At the r2SCAN with HSE06 band edges level, Mo on Re's site in LiBa2ReN4 (space group P21/m) (in the growth that favours it most) shows a formation energy with the Fermi level at midgap of 0.99 eV.
At the r²SCAN level, the 193Ir Mössbauer spectrum of Cu₂IrO₉Sr₃ (space group P3̄m1, No. 164) shows an Ir quadrupole splitting of -0.06 mm/s, an EFG V_zz (Ir) of -0.38 ×10²¹ V/m² and an asymmetry parameter η of the Ir EFG tensor of 0.00.
At the r2SCAN+rVV10 with HSE06 band edges level, the AlAs(110)/BiPO₄(101̄0) heterojunction shows a valence band offset (film relative to the substrate) of 2.66 eV and a conduction band offset (film relative to the substrate) of -0.27 eV.
At the r²SCAN level, Ba₃Ga₄Mg₂ (space group C2/m, No. 12) shows a plasma frequency of 2.22 eV, a √⟨v_F²⟩ of 3.52 ×10⁵ m/s, a ρ_0λ product of 38.2 ×10⁻¹⁶ Ω m², a minimum plasma frequency of 1.66 eV, a Drude plasma energy (maximum over directions) of 2.56 eV and a ρλ product along the best axis of 25.7 ×10⁻¹⁶ Ω m².